DFT results

r2SCAN predicts that the (0001) facet of Cu2NiMn3O8 in R-3m (outermost layer a half layer of Ni, subsurface Cu) has a surface energy of 1.2 J/m2.